Relaxed structures from a DFT study of atomic Si adsorbed on Ni-terminated δ-Ni2Si(100) (axes b < a < c) precovered with 15.3 Si per nm²

They can include metastable forms and reference structures, such as a clean host or a free molecule. Learned potentials proposed many of the starting structures, and made any amorphous part.

A slab (Ni48Si41), relaxed in rev-vdW-DF2 with the first 32 atoms held:
89
Lattice="10.2355 0 0 -0.551 10.2207 0 0 0 22.5" pbc="T T F"
Ni 0.311 1.679 6
Ni 7.85 4.234 6
Ni 5.154 6.789 6
Ni 2.457 9.344 6
Ni 4.737 0.949 6.646
Ni 2.041 3.504 6.646
Ni 9.58 6.059 6.646
Ni 6.883 8.614 6.646
Si 9.008 0.055 6.872
Si 6.311 2.61 6.872
Si 3.615 5.165 6.872
Si 0.918 7.72 6.872
Si 2.542 1.332 7.232
Si -0.155 3.887 7.232
Si 7.384 6.443 7.232
Si 4.687 8.998 7.232
Ni 8.507 2.226 7.459
Ni 5.81 4.782 7.459
Ni 3.114 7.337 7.459
Ni 0.417 9.892 7.459
Ni 6.777 0.401 8.104
Ni 4.081 2.956 8.104
Ni 1.384 5.511 8.104
Ni 8.923 8.067 8.104
Ni 0.762 2.154 8.508
Ni 8.3 4.709 8.508
Ni 5.604 7.264 8.508
Ni 2.907 9.819 8.508
Ni 9.268 0.329 9.154
Ni 6.571 2.884 9.154
Ni 3.874 5.439 9.154
Ni 1.178 7.994 9.154
Si 5.006 1.232 9.325
Si 2.3 3.785 9.29
Si 9.846 6.34 9.329
Si 7.149 8.889 9.29
Si 8.78 2.491 9.714
Si 6.06 5.069 9.714
Si 3.379 7.621 9.688
Si 0.686 10.172 9.688
Ni 2.805 1.604 9.899
Ni 0.11 4.173 9.915
Ni 7.655 6.722 9.915
Ni 4.944 9.275 9.899
Ni 7.257 0.876 10.635
Ni 4.529 3.461 10.635
Ni 1.902 6.034 10.666
Ni 9.417 8.612 10.666
Ni 7.805 4.186 10.997
Ni 0.192 1.505 11.155
Ni 4.986 6.661 11.155
Ni 2.327 9.208 11.168
Ni 1.977 3.427 11.54
Ni 6.81 8.547 11.54
Ni 4.647 0.853 11.61
Ni 9.506 5.981 11.625
Si 6.196 2.488 11.927
Si 0.84 7.638 11.963
Si 2.421 1.254 12.111
Si 10 3.771 12.136
Si 3.552 5.045 12.067
Si 7.272 6.356 12.136
Si 4.616 8.873 12.111
Si 8.34 10.207 12.067
Ni 8.361 2.304 12.595
Ni 5.896 4.64 12.595
Ni 3.124 7.255 12.894
Ni 0.335 9.898 12.894
Ni 6.703 0.243 13.117
Ni 3.926 2.873 13.117
Ni 1.35 5.297 13.071
Ni 8.711 8.021 13.071
Si 2.47 9.358 13.608
Si -0.01 1.569 13.872
Si 9.636 6.119 13.921
Si 5.061 6.462 13.872
Si 1.756 3.191 14.131
Si 6.586 8.313 14.131
Si 4.624 0.829 14.17
Si 7.389 3.747 14.488
Si 8.02 1.494 14.822
Si 5.105 4.256 14.822
Si 1.821 6.946 14.76
Si 0.096 8.58 14.76
Si 3.607 2.55 15.548
Si 5.846 10.127 15.548
Si 0.953 4.924 15.571
Si 8.359 7.605 15.571
Si 8.731 5.164 15.917

A slab (Ni48Si41), relaxed in rev-vdW-DF2 with the first 32 atoms held:
89
Lattice="10.2355 0 0 -0.551 10.2207 0 0 0 22.5" pbc="T T F"
Ni 0.311 1.679 6
Ni 7.85 4.234 6
Ni 5.154 6.789 6
Ni 2.457 9.344 6
Ni 4.737 0.949 6.646
Ni 2.041 3.504 6.646
Ni 9.58 6.059 6.646
Ni 6.883 8.614 6.646
Si 9.008 0.055 6.872
Si 6.311 2.61 6.872
Si 3.615 5.165 6.872
Si 0.918 7.72 6.872
Si 2.542 1.332 7.232
Si -0.155 3.887 7.232
Si 7.384 6.443 7.232
Si 4.687 8.998 7.232
Ni 8.507 2.226 7.459
Ni 5.81 4.782 7.459
Ni 3.114 7.337 7.459
Ni 0.417 9.892 7.459
Ni 6.777 0.401 8.104
Ni 4.081 2.956 8.104
Ni 1.384 5.511 8.104
Ni 8.923 8.067 8.104
Ni 0.762 2.154 8.508
Ni 8.3 4.709 8.508
Ni 5.604 7.264 8.508
Ni 2.907 9.819 8.508
Ni 9.268 0.329 9.154
Ni 6.571 2.884 9.154
Ni 3.874 5.439 9.154
Ni 1.178 7.994 9.154
Si 4.996 1.221 9.273
Si 2.307 3.782 9.31
Si 9.841 6.335 9.274
Si 7.146 8.895 9.31
Si 8.777 2.494 9.717
Si 6.063 5.065 9.717
Si 3.366 7.618 9.709
Si 0.684 10.159 9.709
Ni 2.798 1.603 9.918
Ni 0.117 4.16 9.897
Ni 7.641 6.728 9.897
Ni 4.944 9.268 9.918
Ni 7.255 0.895 10.619
Ni 4.548 3.459 10.619
Ni 1.863 6.039 10.664
Ni 9.424 8.573 10.664
Ni 7.794 4.175 11.044
Ni 0.263 1.585 11.099
Ni 5.062 6.736 11.099
Ni 2.339 9.22 11.157
Ni 4.723 0.934 11.536
Ni 9.537 6.014 11.498
Ni 1.985 3.481 11.586
Ni 6.863 8.557 11.586
Si 6.255 2.55 11.968
Si 3.55 5.107 11.985
Si 8.402 10.208 11.985
Si 10.009 3.843 12.129
Si 7.344 6.369 12.129
Si 0.828 7.625 12.096
Si 2.501 1.289 12.152
Si 4.646 8.955 12.152
Ni 8.481 2.238 12.54
Ni 5.823 4.757 12.54
Ni 3.127 7.299 12.708
Ni 0.378 9.904 12.707
Ni 6.787 0.286 13.095
Ni 3.966 2.96 13.095
Ni 1.158 5.451 13.124
Ni 8.875 7.838 13.124
Si 2.503 9.393 13.696
Si 4.697 0.906 14.016
Si 0.096 1.434 13.992
Si 4.92 6.561 13.992
Si 1.776 3.222 14.103
Si 7.581 3.95 14.112
Si 6.616 8.335 14.103
Si 9.274 5.737 14.286
Si 8.055 1.653 14.773
Si 5.263 4.299 14.773
Si 2.309 6.764 14.823
Si -0.112 9.058 14.823
Si 6.447 0.035 15.498
Si 3.733 2.607 15.498
Si 0.99 4.945 15.551
Si 8.379 7.643 15.551
Si 1.955 8.815 15.939

A slab (Ni48Si41), relaxed in rev-vdW-DF2 with the first 32 atoms held:
89
Lattice="10.2355 0 0 -0.551 10.2207 0 0 0 22.5" pbc="T T F"
Ni 0.311 1.679 6
Ni 7.85 4.234 6
Ni 5.154 6.789 6
Ni 2.457 9.344 6
Ni 4.737 0.949 6.646
Ni 2.041 3.504 6.646
Ni 9.58 6.059 6.646
Ni 6.883 8.614 6.646
Si 9.008 0.055 6.872
Si 6.311 2.61 6.872
Si 3.615 5.165 6.872
Si 0.918 7.72 6.872
Si 2.542 1.332 7.232
Si -0.155 3.887 7.232
Si 7.384 6.443 7.232
Si 4.687 8.998 7.232
Ni 8.507 2.226 7.459
Ni 5.81 4.782 7.459
Ni 3.114 7.337 7.459
Ni 0.417 9.892 7.459
Ni 6.777 0.401 8.104
Ni 4.081 2.956 8.104
Ni 1.384 5.511 8.104
Ni 8.923 8.067 8.104
Ni 0.762 2.154 8.508
Ni 8.3 4.709 8.508
Ni 5.604 7.264 8.508
Ni 2.907 9.819 8.508
Ni 9.268 0.329 9.154
Ni 6.571 2.884 9.154
Ni 3.874 5.439 9.154
Ni 1.178 7.994 9.154
Si 5 1.228 9.31
Si 2.305 3.784 9.285
Si 9.855 6.349 9.325
Si 7.152 8.892 9.296
Si 8.783 2.478 9.738
Si 6.044 5.071 9.725
Si 3.356 7.626 9.692
Si 0.693 10.145 9.701
Ni 2.795 1.592 9.911
Ni 0.114 4.174 9.886
Ni 7.656 6.723 9.887
Ni 4.94 9.266 9.907
Ni 7.26 0.848 10.617
Ni 4.5 3.468 10.607
Ni 1.885 6.075 10.707
Ni 9.464 8.579 10.694
Ni 7.779 4.181 11.01
Ni 4.973 6.715 11.13
Ni 0.239 1.464 11.169
Ni 2.291 9.158 11.249
Ni 1.968 3.449 11.52
Ni 6.84 8.541 11.545
Ni 4.675 0.866 11.574
Ni 9.519 5.96 11.568
Si 6.199 2.524 11.895
Si 2.46 1.257 12.14
Si 10.002 3.758 12.099
Si 3.482 5.092 12.108
Si 7.288 6.346 12.096
Si 4.61 8.884 12.127
Si 8.381 10.14 12.106
Si 0.816 7.564 12.191
Ni 8.395 2.23 12.474
Ni 5.769 4.716 12.477
Ni 3.139 7.287 12.933
Ni 0.401 9.854 12.924
Ni 6.703 0.255 13.093
Ni 3.921 2.922 13.067
Ni 1.212 5.309 13.111
Ni 8.795 7.856 13.084
Si 0.056 1.536 13.826
Si 2.507 9.409 13.852
Si 5.12 6.568 14.003
Si 4.659 0.937 14.098
Si 1.76 3.224 14.122
Si 7.475 3.85 14.063
Si 9.109 5.629 14.136
Si 6.713 8.373 14.071
Si 5.229 4.285 14.742
Si 0.132 8.48 14.744
Si 8.085 1.608 14.751
Si 1.691 6.724 14.969
Si 3.636 7.867 15.389
Si 6.461 -0.001 15.507
Si 3.688 2.644 15.506
Si 8.384 7.532 15.549
Si 0.613 4.765 15.551

A slab (Ni48Si41), relaxed in rev-vdW-DF2 with the first 32 atoms held:
89
Lattice="10.2355 0 0 -0.551 10.2207 0 0 0 22.5" pbc="T T F"
Ni 0.311 1.679 6
Ni 7.85 4.234 6
Ni 5.154 6.789 6
Ni 2.457 9.344 6
Ni 4.737 0.949 6.646
Ni 2.041 3.504 6.646
Ni 9.58 6.059 6.646
Ni 6.883 8.614 6.646
Si 9.008 0.055 6.872
Si 6.311 2.61 6.872
Si 3.615 5.165 6.872
Si 0.918 7.72 6.872
Si 2.542 1.332 7.232
Si -0.155 3.887 7.232
Si 7.384 6.443 7.232
Si 4.687 8.998 7.232
Ni 8.507 2.226 7.459
Ni 5.81 4.782 7.459
Ni 3.114 7.337 7.459
Ni 0.417 9.892 7.459
Ni 6.777 0.401 8.104
Ni 4.081 2.956 8.104
Ni 1.384 5.511 8.104
Ni 8.923 8.067 8.104
Ni 0.762 2.154 8.508
Ni 8.3 4.709 8.508
Ni 5.604 7.264 8.508
Ni 2.907 9.819 8.508
Ni 9.268 0.329 9.154
Ni 6.571 2.884 9.154
Ni 3.874 5.439 9.154
Ni 1.178 7.994 9.154
Si 5.008 1.232 9.325
Si 2.304 3.779 9.281
Si 9.847 6.341 9.328
Si 7.152 8.888 9.281
Si 8.77 2.49 9.737
Si 6.058 5.067 9.696
Si 3.37 7.618 9.718
Si 0.688 10.171 9.68
Ni 2.812 1.6 9.914
Ni 0.104 4.161 9.9
Ni 7.652 6.718 9.918
Ni 4.95 9.272 9.907
Ni 7.26 0.881 10.624
Ni 4.537 3.484 10.647
Ni 1.881 6.012 10.642
Ni 9.445 8.614 10.678
Ni 7.745 4.193 11.032
Ni 0.233 1.505 11.134
Ni 5.049 6.682 11.124
Ni 2.303 9.25 11.158
Ni 1.98 3.442 11.519
Ni 6.913 8.568 11.537
Ni 4.673 0.881 11.604
Ni 9.53 5.933 11.585
Si 6.202 2.547 11.961
Si 0.841 7.596 12.017
Si 2.442 1.27 12.139
Si 10.03 3.77 12.138
Si 3.514 5.067 12.085
Si 7.334 6.354 12.144
Si 4.699 8.926 12.127
Si 8.395 10.193 12.107
Ni 8.405 2.273 12.499
Ni 5.806 4.732 12.665
Ni 3.129 7.329 12.681
Ni 0.367 9.899 12.905
Ni 6.731 0.345 13.085
Ni 3.899 2.891 13.102
Ni 1.309 5.354 13.072
Ni 8.937 7.848 13.106
Si 2.48 9.316 13.644
Si 5.214 6.817 13.676
Si 0.026 1.579 13.865
Si 4.643 0.797 14.14
Si 6.876 8.523 14.055
Si 1.77 3.23 14.159
Si 7.402 3.956 14.248
Si 9.159 5.649 14.167
Si 0.35 8.424 14.72
Si 8.044 1.701 14.767
Si 2.2 6.747 14.806
Si 5.018 4.263 14.882
Si 6.522 0.03 15.519
Si 3.642 2.453 15.534
Si 0.792 4.971 15.495
Si 8.546 7.573 15.575
Si 4.36 6.384 15.839

A slab (Ni48Si41), relaxed in rev-vdW-DF2 with the first 32 atoms held:
89
Lattice="10.2355 0 0 -0.551 10.2207 0 0 0 22.5" pbc="T T F"
Ni 0.311 1.679 6
Ni 7.85 4.234 6
Ni 5.154 6.789 6
Ni 2.457 9.344 6
Ni 4.737 0.949 6.646
Ni 2.041 3.504 6.646
Ni 9.58 6.059 6.646
Ni 6.883 8.614 6.646
Si 9.008 0.055 6.872
Si 6.311 2.61 6.872
Si 3.615 5.165 6.872
Si 0.918 7.72 6.872
Si 2.542 1.332 7.232
Si -0.155 3.887 7.232
Si 7.384 6.443 7.232
Si 4.687 8.998 7.232
Ni 8.507 2.226 7.459
Ni 5.81 4.782 7.459
Ni 3.114 7.337 7.459
Ni 0.417 9.892 7.459
Ni 6.777 0.401 8.104
Ni 4.081 2.956 8.104
Ni 1.384 5.511 8.104
Ni 8.923 8.067 8.104
Ni 0.762 2.154 8.508
Ni 8.3 4.709 8.508
Ni 5.604 7.264 8.508
Ni 2.907 9.819 8.508
Ni 9.268 0.329 9.154
Ni 6.571 2.884 9.154
Ni 3.874 5.439 9.154
Ni 1.178 7.994 9.154
Si 5.006 1.231 9.333
Si 2.305 3.791 9.302
Si 9.85 6.345 9.342
Si 7.147 8.888 9.271
Si 8.783 2.493 9.715
Si 6.055 5.067 9.716
Si 3.364 7.627 9.684
Si 0.699 10.16 9.7
Ni 2.807 1.608 9.907
Ni 0.115 4.176 9.906
Ni 7.651 6.723 9.917
Ni 4.943 9.273 9.918
Ni 7.26 0.875 10.619
Ni 4.515 3.471 10.636
Ni 1.891 6.072 10.71
Ni 9.455 8.576 10.669
Ni 7.795 4.181 11.004
Ni 0.252 1.549 11.123
Ni 4.985 6.695 11.088
Ni 2.308 9.157 11.224
Ni 6.855 8.557 11.526
Ni 4.674 0.865 11.622
Ni 1.991 3.499 11.565
Ni 9.494 5.981 11.606
Si 6.221 2.521 11.916
Si 8.405 10.204 12.016
Si 2.463 1.312 12.121
Si 10 3.787 12.118
Si 3.54 5.094 12.105
Si 7.281 6.359 12.147
Si 0.812 7.598 12.146
Si 4.636 8.876 12.132
Ni 8.41 2.252 12.537
Ni 5.839 4.692 12.544
Ni 0.386 9.946 12.838
Ni 3.166 7.266 12.96
Ni 6.731 0.292 13.102
Ni 3.971 2.887 13.124
Ni 1.186 5.375 13.131
Ni 8.845 7.919 13.097
Si 2.497 9.372 13.656
Si 0.105 1.601 13.841
Si 6.729 8.408 13.862
Si 5.066 6.515 13.992
Si 1.822 3.305 14.141
Si 4.636 0.847 14.199
Si 7.536 3.831 14.198
Si 9.202 5.624 14.249
Si 1.734 7.024 14.735
Si 8.185 1.617 14.84
Si 5.269 4.261 14.799
Si 0.117 8.777 14.785
Si 6.516 0.021 15.466
Si 8.454 7.567 15.476
Si 3.691 2.635 15.553
Si 0.9 5.002 15.615
Si 6.102 7.855 16.141
